r2SCAN+rVV10 gives polar orthorhombic (Pca21) Hf0.5Zr0.5O2 (clamped to the polar phase's (011) plane at 0% biaxial strain, in its own lowest orientation, one quasi-random Hf16Zr16O64 cell) (remark: not checked against measurements) a calculated VBM–CBM gap of 4.6 eV.
B3LYP-D4/C-PCM gives the first transition state in the wet etching of Ga₂O₃ by F⁻(aq), modeled as Ga-O bond breaking in the GaCl₂(H₂O)-OGa(OH)₂(H₂O) cluster (3 further explicit waters, etchant at 1 mol/L, a path on which the metal first binds the new group; at this point: Ga-F forms) a d(Ga–O) for the bond to the leaving group of 1.907 Å, an imaginary-mode frequency ν_i (magnitude) of 109 cm⁻¹, a bond-forming Ga–F distance of 2.584 Å and a forming bond–leaving group bond angle of 80 degrees.
r2SCAN on r2SCAN+rVV10 geometries predicts that a C atom (in C9H24HfN3; bonded to 2 H, N and C; one of 3 alike) of the adsorbed product of the step O-H* + Hf(NEtMe)4 → O-Hf(NEtMe)3* + HNEtMe on hydroxylated α-Al₂O₃(0001) slab carrying 15.3 bridging OH groups per square nanometer of surface (adsorbate coverage of 0.73 per nm²) (remark: the product may have lower forms) has a difference between the highest and lowest initial-state C 1s shifts of like atoms of 0.37 eV.
HSE06 on r2SCAN geometries predicts that an In atom (neighbours O at 2.02, 2.12, 2.15, 2.17 and 2.20 Å; nearest metal In at 3.17 Å; 2.36 Å from the defect) at an O vacancy (charge +2; the missing O was bonded to 4 In; nearest metals In at 2.2 Å, In at 2.2 Å, In at 2.4 Å, In at 2.4 Å and In at 3.0 Å) in amorphous In-Zn oxide (In:Zn = 5:1) (remark: such values missed their lab check, which had only other elements; a learned potential made the glass; the sign means little, as η is near 1) has a ¹¹⁵In quadrupolar coupling constant C_Q of 220 MHz and a η (EFG) of 0.95.
r2SCAN+rVV10//rev-vdW-DF2 gives the step in which adsorbed Al(CH₃)₂Cl and adsorbed NiCl₂ react to give adsorbed Al(CH₃)₂Cl₂ and adsorbed NiCl on Al-terminated Ni₂Al₃(10-11) (remark: the same calculation in rev-vdW-DF2 missed its lab check; a lower path, on which other bonds change too, may exist) an activation energy relative to the separately adsorbed reactants of 1.02 eV.
r2SCAN+rVV10 gives a shorted capacitor of tetragonal (P4mm) PbTiO3 (001) on SrO-ended SrRuO3(001) and under Ag(001) (17 cation planes thick, ending in TiO2, cubic perovskite SrRuO3 and fcc Ag strained to fit the film, abrupt single-domain model, polarized away from the top interface, reached by spontaneous reversal from the opposite polarity, at the interface that the polarization points toward) (remark: not checked against measurements; the top electrode is strained by up to 5.0%; the film reconstructed here) a vertical distance between the outermost film cations and the electrode's surface plane of 1.94 Å, an interface-plane rumpling on the electrode side of 0.27 Å, a net Bader charge on the half of the electrode adjacent to the interface of -0.24 e/nm², a Bader atomic charge averaged over the film's outermost O atoms of -1.29 e and a maximum O–cation rumpling at the film's termination (positive for O outward) of -0.19 Å.
TASK gives an O vacancy decorated with 2 H atoms in the interfacial region of HfO₂ on GaN(0001) (GaN(0001)/a-HfO₂, Ga face, interface 1, distance 0.8 Å into a-HfO₂) (remark: one site in one model; one charge is only metastable; the passivant doesn't stay bonded at the defect; includes a wider rearrangement of the stack; the same calculation in HSE06 missed its lab check) a +1/0 trap level above the GaN valence band edge of -0.03 eV.
DFT-HSE06 predicts that a Hg substitutional on Ge in rutile germanium oxide in #136 (charge 0, spin 1, about D2h symmetry, nucleus: O with 3 Ge at 1.87 to 1.89 Å, 4.37 Å from the atom with the most spin, mean of 2 alike) has an isotropic ¹⁷O hyperfine constant A_iso of -6.30 MHz, a ¹⁷O anisotropic HFCC A_aniso (A∥ = A_iso + 2A_aniso) of -2.55 MHz, a ¹⁷O quadrupolar coupling constant C_Q of 8.00 MHz, a quadrupole asymmetry parameter of 0.09, a spin-up minus spin-down electron count in the atom's Voronoi cell of 0.027 electrons and a local s-channel spin population (PAW-sphere projection) of 0.002 electrons.
PBEsol ΔSCF on r2SCAN+rVV10 geometries gives a C atom (in a molecule with no bond to the surface; bonded to 3 H and C; one of 2 alike) of intact adsorbed acetone on Si(100)-2×1 surface saturated with H–Si–Si–OH dimers, all oriented the same way within a row (adsorbate coverage of 0.85 per nm²) (remark: the surface is metastable, as it has a lower form; at best metastable, as a reacted form is lower) an E_B(C 1s) (adsorbate-free surface E_vac = 0, calibrated to one experimental line) of 290.80 eV.
harmonic transition-state theory on rev-vdW-DF2 gives the reaction Ni(tmeda)Cl2* → Ni(CH3N(CH2)CH2CH2N(CH3)CH3)Cl2* + H* on Al/Ni-terminated NiAl(110) precovered with 5.5 C2H5 per nm² (1.64 nm² cell, tmeda: tetramethylethylenediamine) (remark: this method missed its lab check on clean surfaces' barriers; the layer has a lower arrangement that the search missed; the search may have missed a lower arrangement of the layer; the barrier may be too low, as DFT didn't follow the whole path; may be too fast, as any rise to the separated fragments isn't counted) a log10 of the rate constant of the forward reaction in s⁻¹ at 200 °C of -3.7, a log10 of the rate constant of the forward reaction in s⁻¹ at 300 °C of -0.7, a log10 of the rate constant of the forward reaction in s⁻¹ at 400 °C of 1.4 and a log10 γ (reaction probability per gas-phase collision with the surface, no blocking by the layer, 300 °C) of -9.9.
HSE06 on r2SCAN+rVV10 geometries gives 2H-WSe₂ (space group P63/mmc) with P replacing 2.08% of the Se atoms (6.7×10²⁰ cm⁻³) (bulk layered material, ordered neutral dopants, lattice constants fixed at pristine r2SCAN+rVV10 values, SOC neglected) (remark: not checked against measurements) a doping-induced shift of the lowest sublevel of the split valence band edge of -0.594 eV, a spectral weight w of the lowest-lying state split from the VB edge of 11 %, a change in energy with doping of the next-to-lowest level arising from valence band edge splitting of 0.175 eV and a SW of the 2nd-lowest VBM sublevel of 88 %.
r2SCAN on r2SCAN+rVV10 geometries gives reacted SiMe2Cl2 (split into C2H6ClSi (on Ti) and Cl (on Ti)) on bare TiN(100) (coverage 0.86 per nm²) (remark: other products may be lower) a work function with the adsorbate present of 3.94 eV.
DFT-HSE06 predicts that B on N's site in ScAl7N8 in Cm (an ordered alloy, on the 2a site with 4 Al neighbours at a mean 1.94 Å) (remark: a charge may not be stable; the host's gap may be too narrow) has a trap level E_t − E_v (+5/+4) of 1.00 eV and a trap depth E_c − E_t (+5/+4) of 4.35 eV.
rev-vdW-DF2 predicts that RuCl₂(CO)₃* on CsCl-structured RuSi(110), Ru/Si-terminated, precovered with 10.3 H nm⁻² (surface cell area 0.97 nm²) has a total net Bader charge summed over the adsorbate atoms of -1.06 e, a ΔWF on adsorption of 0.02 eV and a maximum harmonic vibrational wavenumber of the adsorbate of 2044 cm⁻¹.
DFT-HSE06 gives tetragonal (P42/nmc) HfO2 with Si on 3.12% of the cation sites and Ce on 3.12% of the cation sites (stress-free, one quasi-random Hf30SiCeO64 cell) (remark: not checked against measurements; the tetragonal cell is distorted, and is tetragonal only on average) a smallest of the three pseudocubic lattice parameters of 5.066 Å, an intermediate axis length of the pseudocubic unit cell of 5.089 Å and a longest pseudocubic lattice parameter of 5.215 Å.
r2SCAN+rVV10 predicts that an O atom (in C12H27HfO3; bonded to C and Hf; one of 3 alike) of reacted Hf(OtBu)4 (split into C12H27HfO3 (on O) and C4H9O (on Mo)) on O(2×1)/Mo(110) with threefold-hollow adsorption at θ_O = 0.5 (adsorbate coverage of 0.55 per nm²) (remark: other products may be lower) has a r(O-C) of 1.42 Å, a r(O-Hf) of 1.91 Å and a vertical distance above the highest heavy atom of the adsorbate-free surface of 3.0 Å.